DFT-r2SCAN gives Ga5AlP5As [#156] an enthalpy of formation of -0.5 eV per atom.
DFT (LDA) gives Li2SiTeO6 [#146] (remark: doubtful: it includes the strain energy of another functional's geometry) an enthalpy of formation of -2.3 eV per atom.
DFT-HSE06 predicts that TaTi3CN [Cm] (remark: doubtful: it includes the strain energy of another functional's geometry) has an enthalpy of formation of -1.0 eV per atom.
DFT-r2SCAN gives BaSrMgMoO6 [F-43m] an enthalpy of formation of -2.9 eV per atom.
DFT-PBEsol gives NiSnSb [R-3m] an enthalpy of formation of -0.1 eV per atom.
RPA@r2SCAN gives WRuIr2 [P4/mmm] an enthalpy of formation of -0.3 eV per atom.
mBEEF gives LiSrZnF6 [#149] an enthalpy of formation of -2.9 eV per atom.
OFR2 gives Zr3W2AlC2 [#156] (remark: doubtful: it includes the strain energy of another functional's geometry) an enthalpy of formation of -0.3 eV per atom.
DFT-r2SCAN gives ordered MoAs0.5P0.5 [#31] an enthalpy of formation of -0.4 eV per atom.
DFT-HSE06 predicts that C3Si7 [#119] has an enthalpy of formation of 0.8 eV per atom.
PET-OMAD-S (machine-learned potential) gives Li4BaSr3P4 [C2/m] an enthalpy of formation of -1.0 eV per atom.
OFR2 gives V2GaC [#160] an enthalpy of formation of -0.6 eV per atom.
DFT (LDA) predicts that MgCaPt2Al2 [#164] has an enthalpy of formation of -0.9 eV per atom.
BEEF-vdW predicts that RuPtCuAl3 [#38] has an enthalpy of formation of -0.5 eV per atom.
DFT-PBEsol predicts that CdPbSTe [#25] has an enthalpy of formation of -0.4 eV per atom.
DFT-r2SCAN predicts that KAuSe [#63] has an enthalpy of formation of -0.9 eV per atom.
DFT-HSE06 gives BaCa3ZnAg [#44] an enthalpy of formation of -0.1 eV per atom.
DFT-PBEsol gives ScTaO4 [C2/m] an enthalpy of formation of -3.2 eV per atom.
DFT-r2SCAN predicts that ordered In0.4Al0.6As0.4Sb0.6 [#160] has an enthalpy of formation of -0.3 eV per atom.
DFT-r2SCAN gives Hg2Al [#186] an enthalpy of formation of 0.2 eV per atom.
DFT-PBEsol predicts that Pt3Zn5 [#65] has an enthalpy of formation of -0.5 eV per atom.
LAK gives CoMn [#221] (remark: doubtful) an enthalpy of formation of -0.1 eV per atom.
r2SCAN+SOC gives Zr2SnS5Te [#1] (remark: doubtful: it includes the strain energy of another functional's geometry) an enthalpy of formation of -1.2 eV per atom.
optB88-vdW predicts that Mg2Mn2Ti [#139] (remark: doubtful: it includes the strain energy of another functional's geometry) has an enthalpy of formation of 0.1 eV per atom.
vdW-DF3-opt1 predicts that Bi2InSbTe6 [#8] (remark: doubtful: it includes the strain energy of another functional's geometry) has an enthalpy of formation of -0.2 eV per atom.
DFT-r2SCAN predicts that Sc2Pd3In2 [#166] has an enthalpy of formation of -0.8 eV per atom.
r2SCAN-L gives Mg2ZnSi [Amm2] an enthalpy of formation of -0.1 eV per atom.
PET-MAD-S 1.6 (machine-learned potential) gives Li2SnS3 [Imm2] an enthalpy of formation of -1.1 eV per atom.
rVV10 gives TiBr2Cl [#1] an enthalpy of formation of -1.6 eV per atom.
PET-MAD-S 1.6 (machine-learned potential) predicts that LiBa2AgAs2 [P-6m2] has an enthalpy of formation of -1.1 eV per atom.
DFT-PBEsol predicts that Zn3S2Se [#160] has an enthalpy of formation of -0.8 eV per atom.
DFT-r2SCAN predicts that ScHf2N3 [#71] (remark: doubtful: two programs disagree under PBEsol) has an enthalpy of formation of -2.1 eV per atom.